Computed values

amorphous InGaZnO_x (In/Ga/Zn molar ratio 3/1/1), O atom (bonded to 2 In and 1 Zn; 3.51 Å from the defect) at an O vacancy (charge 0; the missing O was bonded to 4 In; nearest metals In at 1.8 Å, In at 1.9 Å, In at 2.3 Å, In at 2.8 Å and Zn at 3.8 Å); LAK on r2SCAN geometries (remark: such values missed their lab check; a learned potential made the glass; the structure isn't a minimum in HSE06; includes a lasting rearrangement of the glass); ¹⁷O QCC (C_Q) 5.39 MHz
O interstitial in an amorphous Ga-Zn mixed oxide (Ga:Zn = 1:2 by moles of metal), mean over sites, EF = Ec, versus ½O2; DD-PBE0 (remark: a learned potential made the glass; not checked against measurements, and a related check on crystals missed); formation energy in charge state 0 0.79 eV; formation energy in charge state -2 -2.91 eV
thermal ALD of NiSi on Ni/Si-terminated NiSi(010) (axes b < a < c) from NiCp(NO), then Si2H6, doses: 10 Pa for 2 s then 100 Pa for 10 s, with 5 s purges; a mean-field microkinetic model on r2SCAN+rVV10//rev-vdW-DF2 (worse than guessing on published processes) (remark: this model missed its lab check; growth from the precursor alone may be false; the model has no sink for the precursor's carbon, so any that stays limits growth; no growth of NiSi, with solid Si3N4 favoured; that may be false, as this functional puts deposition too far uphill); net Ni atom uptake per ALD cycle at 400 °C 0.00 atoms/nm²; net Si atom uptake per ALD cycle at 400 °C 0.0057 atoms/nm²
one O atom on free-standing graphene with a single C vacancy whose 3 rim atoms are replaced by N, permeation TS; HSE06-D3(BJ) on r2SCAN+rVV10 geometries (remark: bonds of the sheet break open); total spin magnetic moment 1 μB
bare AlN(10-10), band of the antisymmetric N-C stretch of CH3 bonded to N (the highest in wavenumber of 3 such; one mode per cell) at the reacting site after the step Hf(NMe2)4 → Hf(NMe2)3* + NMe2*, 0.9 nm² cell; rev-vdW-DF2 (remark: not checked against measurements; the product may have lower forms); infrared intensity per cell for polarization perpendicular to the surface 10 km/mol
gaseous ZrCp(NH2)2, name: diamido(cyclopentadienyl)zirconium; CCSD(T)//ωB97X-D3(BJ) (remark: not checked against measurements); IE_v 5.68 eV; adiabatic IP 5.64 eV
WOF5(OH)³⁻ (aq), pentagonal bipyramidal, doublet; ωB97M-V/SMD//B3LYP-D4 with 12 explicit outer waters; net IAO charge on the outer-sphere waters -0.79 e
protonolysis reaction SiCl4(g) + PH3(g) → PH2SiCl3(g) + HCl(g); transition-state theory with Eckart tunneling on PW6B95-D3(BJ)//ωB97X-D3(BJ) (remark: the same calculation in ωB97M-V missed its lab check on rates); common logarithm of the high-pressure limiting rate coefficient in cm³ molecule⁻¹ s⁻¹ at 100 °C -36.4; common logarithm of the high-pressure limiting rate coefficient in cm³ molecule⁻¹ s⁻¹ at 200 °C -31.4; common logarithm of the high-pressure limiting rate coefficient in cm³ molecule⁻¹ s⁻¹ at 300 °C -28.1; common logarithm of the high-pressure limiting rate coefficient in cm³ molecule⁻¹ s⁻¹ at 400 °C -25.7